Simulation summary

## Y₄Ni₃Bi₈ (P4̄m2), neutral bismuth-on-nickel antisite (site 3 of 3), 30-atom simulation cell
r2SCAN+rVV10 results
remark: doubtful
average DOS within approximately ±0.4 eV of the Fermi level: 0.471 states/eV per atom

## Si₂CGe (Cm)
LDA results
average DOS within approximately ±0.4 eV of the Fermi level: 0.126 states/eV per atom

## Sr₂In (I4/mmm), neutral indium-on-strontium antisite, 27-atom simulation cell
PBEsol results
average DOS within approximately ±0.4 eV of the Fermi level: 0.767 states/eV per atom

## MgLu2Ge2 (P4/mbm), In substituting for Ge, 1 in 12
r2SCAN+SOC results
average DOS within approximately ±0.4 eV of the Fermi level: 0.298 states/eV per atom

## Co₁₄AgRh (Cm)
r2SCAN results
average DOS within approximately ±0.4 eV of the Fermi level: 0.794 states/eV per atom
near-E_F spin polarization: -67.14 %
largest single-site spin moment (m_max): 1.962 μ_B
ΔH_mix relative to Co₇Rh (Imm2) and Co₇Ag (Imm2): 3.788 meV/atom

## La₃MnFeSb₃O₁₄ (R3̄m)
BEEF-vdW results
average DOS within approximately ±0.4 eV of the Fermi level: 0.195 states/eV per atom
near-E_F spin polarization: -35.58 %
largest single-site spin moment (m_max): 4.479 μ_B

## TaCo₄Ag (F4̄3m), neutral vacant cobalt site, 24-atom simulation cell
PBEsol results
average DOS within approximately ±0.4 eV of the Fermi level: 1.218 states/eV per atom
near-E_F spin polarization: -45.88 %
total spin moment m_s of the cell: 13.2 μ_B
largest single-site spin moment (m_max): 1.059 μ_B

## NbSe₂ (P6₃/mmc), bromine-for-selenium substitution (site 2 of 2), 1-in-32 replacement
HSE06+D3(BJ) results
remark: doubtful: the cells may differ in a second way, such as a distortion that only some of them made, so their differences needn't come from the stated change
average DOS within approximately ±0.4 eV of the Fermi level: 0.403 states/eV per atom

## W2Ag2CuAl3 (P4mm)
r2SCAN results
average DOS within approximately ±0.4 eV of the Fermi level: 0.546 states/eV per atom

## Ir₄Ni (R3̄m), copper-for-nickel substitution, 1-in-7 replacement
HISS results
average DOS within approximately ±0.4 eV of the Fermi level: 0.622 states/eV per atom

## Pd₅CuAl₆ (P2/m), neutral hydrogen interstitial, 24-atom simulation cell
r2SCAN results
average DOS within approximately ±0.4 eV of the Fermi level: 0.237 states/eV per atom

## Sr₂Rh₄ZnSn₃ (P4̄m2), neutral zinc-on-tin antisite (4-fold site), 30-atom simulation cell
LAK results
average DOS within approximately ±0.4 eV of the Fermi level: 0.412 states/eV per atom

## Ca₂MgCu₃Sn₄ (C222), hafnium-for-calcium substitution, 1-in-6 replacement
LDA results
average DOS within approximately ±0.4 eV of the Fermi level: 0.344 states/eV per atom

## ScPtPdNi (Pmmm), gold-for-palladium substitution, 1-in-8 replacement
PBEsol results
average DOS within approximately ±0.4 eV of the Fermi level: 0.839 states/eV per atom
near-E_F spin polarization: -13.47 %
total spin moment m_s of the cell: 1.897 μ_B
largest single-site spin moment (m_max): 0.202 μ_B

## TiAs (P2₁3), (001)-oriented surface, d_slab = 10.0 Å
HSE06 results
average DOS within approximately ±0.4 eV of the Fermi level: 0.389 states/eV per atom

## Hf₅Ge₃ (P6₃/mcm), lanthanum-for-hafnium substitution (8-fold site), 1-in-20 replacement
optPBE-vdW results
average DOS within approximately ±0.4 eV of the Fermi level: 0.571 states/eV per atom

## Nb₅V₃C₃N₅ (P3m1), hafnium-for-niobium substitution (site 1 of 5), doped with 5% hafnium
HSE06 results
remark: doubtful: the cell isn't fully relaxed
average DOS within approximately ±0.4 eV of the Fermi level: 0.381 states/eV per atom

## MgIr₂Sn₂ (P2/c), antimony-for-tin substitution (4-fold site), 1-in-12 replacement
r2SCAN+SOC results
average DOS within approximately ±0.4 eV of the Fermi level: 0.386 states/eV per atom

## CaPtSiGe₂ (I4mm)
r2SCAN results
average DOS within approximately ±0.4 eV of the Fermi level: 0.304 states/eV per atom

## Hf₂ZrTaS₈ (P2/m), neutral vacant sulfur site (site 3 of 4), 24-atom simulation cell
HSE06+D3(BJ) results
average DOS within approximately ±0.4 eV of the Fermi level: 0.300 states/eV per atom

## ScIr₆Si₄ (P6̄m2), bismuth-for-silicon substitution (6-fold site), 1-in-12 replacement
HSE06 results
average DOS within approximately ±0.4 eV of the Fermi level: 0.228 states/eV per atom

## Y₂RuAgC (P4/mmm)
optB88-vdW results
average DOS within approximately ±0.4 eV of the Fermi level: 0.462 states/eV per atom

## BaIrO₃ (C2/c)
HSE06 results
average DOS within approximately ±0.4 eV of the Fermi level: 0.391 states/eV per atom

## Pt₂Ag (I4₁/amd)
rMS-RPBEl results
remark: doubtful
average DOS within approximately ±0.4 eV of the Fermi level: 0.390 states/eV per atom